crystal, space group, case, theory, remark, surface energy [J/m2]
CePt2Si2, P4/nmm, (101) surface, r2SCAN, -, 1.47
triclinic CoGa7Si8O28(01-1), "P1, No. 1", -, r2SCAN, may be polar, 1.57
LaB6, Pm-3m, (211) surface, r2SCAN, -, 2.17
CaTi2N3, Immm, (101) surface, r2SCAN, -, 1.71
tetragonal ScNbNi2Sn2(213), "I-42d, No. 122", ISPIN = 1, r2SCAN, may be polar, 2.05
rhombohedral barium fluosilicate (BaSiF6), "R-3m, No. 166", (11-20) surface, r2SCAN, -, 0.34
tetragonal TaXe8I7F56(101), "I4, No. 79", -, r²SCAN+rVV10, -, 0.14
tetragonal niobium monoarsenide (NbAs), "I41md, No. 109", (114) surface, r2SCAN, -, 2.05
Mn3TeO6, R-3, (01-12) surface, r2SCAN, -, 0.82
orthorhombic NiPdTe(100), "Pnma, No. 62", ISPIN = 1, PBEsol, -, 0.95
triclinic PbPt2O4(1-11), "P-1, No. 2", -, r2SCAN, -, 1.28
cubic Sc3ZnO(110), "Pm-3m, No. 221", -, r2SCAN, -, 1.66
tetragonal PbSi3(111), "P-4m2, No. 115", -, r²SCAN+rVV10, -, 0.90
monoclinic Cd2InBi5(011), "C2/m, No. 12", -, RPBE, perhaps lowered by a distortion, 0.08
Sr2La2O5, Cmcm, (130) surface, r2SCAN, -, 0.71
B2 HfRh(110), -, -, r²SCAN+rVV10, -, 1.85